Calculated properties

Crystal	System	Method	Remark	Et − Ev (+5/+4), a-In2O3 [eV]
V_O with NH added, near the amorphous HfO2/amorphous In2O3 interface	0.6 Å into the amorphous In2O3 from interface 1	HISS	one site in one model; a metastable level in HSE06; the glass itself may hold the carrier; the passivant doesn't stay bonded at the defect; the defect moves or rebonds away from this site; includes a wider rearrangement of the stack; the same calculation in HSE06 missed its lab check	2.05